Computed values

Q: What does r²SCAN give for Li₂Mg₂AlGaO₆ [C2]?
A: The electron effective mass is 0.40 m_e.

Q: What does r²SCAN give for KLiPdO₂ [C2/m]?
A: The electron effective mass is 1.50 m_e.

Task: estimate the TASK result for Al₄PAsSb₂ [Amm2] (remark: doubtful).
Answer: electron effective mass 0.27 m_e

Q: What does r²SCAN give for ScVO₄ [P2/c]?
A: The electron effective mass is 3.36 m_e.

Task: estimate the r2SCAN+D3(BJ)-ATM result for Cs₂RbTlCl₄ [I4/mmm].
Answer: electron effective mass 0.74 m_e

Q: What does SG4 give for SnPbAuI₇ [P1] (remark: doubtful)?
A: The electron effective mass is 0.45 m_e.

Q: What does mBJ give for ZnTl2Se4 [P-42m]?
A: The electron effective mass is 0.13 m_e.

Q: What does r2SCAN+D3(BJ)-ATM give for In₃Ga₂AlP₆ [C222]?
A: The electron effective mass is 0.15 m_e.

Q: What does r²SCAN give for PbGe2Si3N8 [R-3m]?
A: The electron effective mass is 0.30 m_e.

Q: What does HSE give for Cu₂HgSnS₂Se₂ [C2]?
A: The electron effective mass is 0.08 m_e.

Task: estimate the LDA result for Cs₂AlH₅ [P4/mmm].
Answer: electron effective mass 0.45 m_e

Task: estimate the HISS result for KGeSb [P6₃mc] (remark: doubtful).
Answer: electron effective mass 0.09 m_e

Q: What does LDA give for Li2AlInSe4 [I-4]?
A: The electron effective mass is 0.24 m_e.

Q: What does HLE17 give for CsRbGeBr₂Cl₂ [I4mm]?
A: The electron effective mass is 0.27 m_e.

Q: What does optB88-vdW give for SrCaMgN₆C₆O₆ [R3] (remark: doubtful)?
A: The electron effective mass is 2.26 m_e.

Task: estimate the GGA-PBEsol result for SrCaPbSnO₆ [Pc].
Answer: electron effective mass 0.50 m_e